Computed values

1. Ag2InGaO4 [P-6m2]: r2SCAN lowest optical-branch frequency at the BZ center (negative for an imaginary mode) 15.94 cm^-1, average lattice thermal conductivity at room temperature 11.56 W m-1 K-1, basal-plane (⊥ c) lattice thermal conductivity at room temperature 10.67 W m-1 K-1, average κL at room temperature (isotopically pure) 11.63 W m-1 K-1